Simulation summary

Within r2SCAN, SrMgBe2H8 (P-3) is found to have a ⟨q_Bader⟩(Sr) of 1.58 e, a ⟨q_Bader⟩(Mg) of 1.70 e, a ⟨q_Bader⟩(Be) of 1.63 e and a ⟨q_Bader⟩(H) of -0.82 e.